rhombohedral LaScSe2 (R3m), same cell size and shape as YScSe2
functional: r2SCAN
density of states within about 0.2 eV of the Fermi level: 0.339 states/eV per atom
mean Fermi velocity: 3.508 10⁵ m/s
Drude plasma energy (mean over directions): 2.406 eV
resistivity times mean free path, ρλ (mean over directions): 36.89 10⁻¹⁶ Ω m²
resistivity times mean free path, ρλ (in the basal plane): 32.15 10⁻¹⁶ Ω m²
resistivity times mean free path, ρλ (along c): 52.35 10⁻¹⁶ Ω m²

tetragonal Mo5NbTi2 (I4/mmm)
functional: PET-OMAD-S (machine-learned potential)
shear modulus (Hill average): 46.77 GPa
Young's modulus (Hill average): 130.0 GPa
elastic constant C11: 295.2 GPa
elastic constant C12: 144.9 GPa
elastic constant C13: 147.0 GPa
elastic constant C33: 300.7 GPa